Simulation summary

Calculations on In3Al3P2As3Sb [Pmm2] with PBEsol yield a H_V (empirical estimate) of 4.874 GPa, a longitudinal wave velocity of the polycrystalline aggregate of 4.856 km s⁻¹, an aggregate shear-wave velocity V_S of 2.666 km s⁻¹ and an elastic Debye temperature θ_D of 301.0 K.